We ran RPBE at r2SCAN's lattice on N on O's site next to Ti on In's site in bixbyite In2O3 (space group Ia-3) (charge +3, C1 symmetry) and found that its length of the defect's N-O bond is 1.365 angstrom.
When Mg on Zr's site next to N on O's site in monoclinic ZrO2 (space group P21/c) (charge +2, at a 3-fold site of O, C1 symmetry) is calculated with HSE06 at r2SCAN's lattice, the shortest N–O bond length at the defect is 1.302 angstrom.
We ran HSE06 at r2SCAN's lattice on a nitrogen–lithium defect pair (N_O–Li_Ga) in β-Ga2O3 (charge +1, at a 3-fold site of O and a 4-fold site of Ga, C1 symmetry) and found that its length of the defect's N-O bond is 1.260 angstrom and its average Li–O bond length over 2 bonds to the defect Li is 1.784 angstrom.